* SnSbSe2 in P21/m, #11, -1.5% biaxial strain in the (001) plane: MVS density of states N(E) averaged over approximately E_F ± 0.2 eV 0.182 states/eV per atom
* CaMg2Au2 in I4/mmm, #139, on the lattice of BaMg2Au2: r2SCAN meta-GGA density of states N(E) averaged over approximately E_F ± 0.2 eV 0.414 states/eV per atom
* CsRb2CdF5 in Immm, -1.5% biaxial strain in the (100) plane: r2SCAN meta-GGA cell volume per atom 20.5 Å3/atom
* Al5As3Se3 in Pmm2, #25, at 2 GPa: HSE06 hybrid DFT (remark: doubtful) electron effective mass m* 0.32 m0
* Co2PtAl3 in Cmmm: DFT (PBEsol) cell volume per atom 12.3 Å3/atom
* Fe3Co3Cu4 in P3m1, #156: HSE12s net spin moment 1.50 Bohr magnetons per atom
* Hg2SiS4 in I-42m, #121: SG4 calculated band-gap energy 1.25 eV
* URuGa5 in P4/mmm: DFT (PBEsol) (remark: not the ground state) lowest zone-centre optic mode frequency (negative when imaginary) 94.10 1/cm